DFT results

| Compound | Space group | Method | Result |
|---|---|---|---|
| Cs<sub>3</sub>K<sub>2</sub>OsO<sub>6</sub> | C2/m, No. 12 | r²SCAN | bare plasma frequency ω<sub>pl</sub> 0.36 eV; RMS Fermi velocity 0.66 ×10⁵ m/s; ρ<sub>0λ</sub> product 276 ×10⁻¹⁶ Ω m²; minimum unscreened plasma frequency 0.27 eV; ω<sub>p</sub>,max 0.40 eV; resistivity × MFP along the best axis 223 ×10⁻¹⁶ Ω m² |
| Mo3Cr | Cmmm | r²SCAN | Fermi-level DOS projected onto Mo 4d orbitals (per eV per Mo atom) 0.27; Fermi-level DOS projected onto Cr 3d orbitals (per eV per Cr atom) 0.27 |
| CaSc<sub>2</sub>Ga<sub>6</sub> | Immm, No. 71 | r²SCAN | nearest-neighbour spacing d(Ga–Ga) 2.49 angstrom; shortest Sc–Ga bond length 2.71 angstrom; shortest Ca–Ga bond length 3.07 angstrom |
| La<sub>4</sub>MgZn<sub>5</sub> | P4/mmm, No. 123 | r²SCAN | Fermi-level DOS projected onto La 5d orbitals (per eV per La atom) 1.24; Fermi-level DOS projected onto La 4f orbitals (per eV per La atom) 0.12; Fermi-level DOS projected onto Zn 3d orbitals (per eV per Zn atom) 0.013 |